Computed values

Calculations on diffusion of the interstitial C along the Σ3 (111)[1-10] symmetric tilt grain boundary in fluorite NiSi2 with r²SCAN (remark: not checked against measurements; some host atoms leave their sites in the lowest form) yield a ΔE_seg (reference: same defect in bulk NiSi₂, negative = segregation favored) of -1.34 eV.